{"compound": "H interstitial in 2:2:1 (In:Ga:Zn) amorphous In-Ga-Zn oxide", "system": "S7 (168-atom structural model)", "method": "HSE06 (relaxed in HSE06)", "remark": "a learned potential made the glass; the activation energy is too high, to judge by measurements", "effective long-range hopping barrier with the deepest site as energy zero, charge +1 [eV]": 1.12}
{"compound": "H interstitial in 3:1:2 (In:Hf:Zn) amorphous In-Hf-Zn oxide", "system": "S2 (145-atom structural model)", "method": "DD-PBE0", "remark": "a learned potential made the glass; the activation energy is too high, to judge by measurements on In-Ga-Zn oxides", "effective long-range hopping barrier with the deepest site as energy zero, charge +1 [eV]": 1.19}